First-principles data

According to GGA-PBEsol, AlIn2B3N6 [P31m] has a mean clamped-ion dielectric constant of 6.405 and a long-wavelength index of refraction (isotropic average) of 2.531.
At the GGA-PBEsol level, Li4Zn4AsP3 [P-43m] (remark: doubtful) shows a mean clamped-ion dielectric constant of 10.50 and a long-wavelength index of refraction (isotropic average) of 3.240.